Zr5RuSb3 (zirconium ruthenium antimonide) (P63/mcm), cell and coordinates from the r²SCAN meta-GGA by r2SCAN + spin-orbit coupling + Boltzmann transport with a constant mean free path (remark: the same calculation in r2SCAN missed its lab check; the mean Hall coefficient's sign depends on the scattering that is assumed) => ordinary Hall coefficient R0 at 295 K in a weak field parallel to a (negative for electron-like carriers) 3.06 ×10⁻¹⁰ m³/C, ordinary Hall resistivity per unit field ρH/B at 295 K for weak B along c (negative for electron-like conduction) -3.93 ×10⁻¹⁰ m³/C, ordinary ⟨RH⟩ (295 K, B → 0, orientation average) 0.732 ×10⁻¹⁰ m³/C
zinc-blende AlAs (F-43m), C on As's site next to O on As's site, in its lowest form at each charge by HSE06 (remark: not checked against measurements) => relaxation volume ΔV_rel of the 0 charge state -48.4 Å^3, min. slope of formation energy vs. (001) biaxial tensile strain across orientational variants of the defect, charge 0 199 meV/%, upper bound over defect orientations of the formation energy change per unit tensile biaxial strain in the (001) plane, defect charge 0 260 meV/%, strain sensitivity of the defect formation energy under [110] uniaxial tensile stress, signed minimum over orientations (q = 0) 34 meV/%, strain derivative of the defect formation energy for uniaxial stress along [110] (tensile strain positive), charge state 0, maximum over defect orientations 170 meV/%
the aqueous cleavage of the Si-N bond of Si(NHSiH3)2(OH)-NHSiH3 (a cluster model of silicon nitride) by HF2⁻ with NH4⁺, 3 further explicit waters, etchant at 1 mol/L, its parts already together, associative path by LC-ωPBE-D3(BJ)/SMD//B3LYP-D4 (remark: this method missed its lab check) => ΔGRC relative to isolated reactants (T = 25 °C) 34.3 kJ/mol, Gibbs free energy of the first transition state (Si-F bond formation) relative to the separated reactants at 25 °C 57.6 kJ/mol, ΔG of the adduct intermediate with respect to the separate reactants at 25 °C 2.8 kJ/mol, ΔG of TS2 vs. separated reactants (Si–N cleavage, 25 °C) 18.0 kJ/mol, Gibbs energy ΔG of the post-reactive complex relative to the reactants at infinite separation (25 °C) -22.4 kJ/mol
OH-terminated 4H-SiC(0001) (one OH per surface Si atom), tricarbonyl(trimethylenemethane)ruthenium adsorbed, surface cell area 0.98 nm² by optB88-vdW//r2SCAN+rVV10 (remark: not checked against measurements; on the hexagonally stacked one of this polytype's two terraces) => molecular adsorption energy (negative if bound) -0.59 eV
surface reaction SiF2CH3* → SiFCH3* + F* on the Si-terminated PtSi(011) surface (axes b < a < c) by harmonic transition-state theory on optB88-vdW//rev-vdW-DF2 (remark: the same calculation in rev-vdW-DF2 missed its lab check on barriers) => base-10 logarithm of the forward reaction rate constant in s⁻¹ at 200 °C 5.8, base-10 logarithm of the forward reaction rate constant in s⁻¹ at 300 °C 7.0, base-10 logarithm of the forward reaction rate constant in s⁻¹ at 400 °C 7.8, log10 of the reverse rate constant in s⁻¹ at 300 °C, per site at unit coverages 7.2
Al3Nb intermetallic (I4/mmm), randomly located oxygen interstitial defects (O_i), D0_22 phase, defect concentration 12.0 per 100 lattice sites by r2SCAN on PBEsol geometries => N(EF) 0.13 states/(eV atom)
the reaction CH3CH2CH2C* → CH3CH2CHC* + H* on Si-terminated CoSi2(111) by harmonic transition-state theory on rev-vdW-DF2 (remark: this method missed its lab check on barriers) => base-10 logarithm of the forward reaction rate constant in s⁻¹ at 200 °C 6.3, base-10 logarithm of the forward reaction rate constant in s⁻¹ at 300 °C 7.5, base-10 logarithm of the forward reaction rate constant in s⁻¹ at 400 °C 8.4, log10 of the reverse rate constant in s⁻¹ at 300 °C, per site at unit coverages 5.3
gas-phase dissociative ionization e⁻ + CF3COMe → CF3CO⁺ + CH3 + 2 e⁻, parent molecule: 1,1,1-trifluoroacetone by CCSD(T)//ωB97X-D3(BJ) => 0 K thermochemical threshold energy 12.34 eV